orthorhombic Cu3VTe2Se2 (Cmm2), 300 K
functional: DFT (r2SCAN)
50% thermal conductivity accumulation frequency: 36 cm⁻¹
90% thermal conductivity accumulation frequency: 67 cm⁻¹

ErMnO3 (Pnma), at 300 K
functional: r2SCAN+U
50% thermal conductivity accumulation frequency: 64 cm⁻¹
90% thermal conductivity accumulation frequency: 372 cm⁻¹

orthorhombic Sr3TaAs3O (Pnma)
functional: r2SCAN and r2SCAN+rVV10
ion-clamped dielectric constant: 6.67
ionic dielectric constant: 5.17
index of refraction (n): 2.58
optical birefringence: 0.355
reflectance R (hν < Eg): 0.195
αel: 34.5 Å³ per formula unit

6R-plumbous iodide (R-3m)
functional: r2SCAN+rVV10
percent expansion of the a axis for 1% volume expansion: 0.27
linear strain along c (%) per 1% increase in volume: 0.47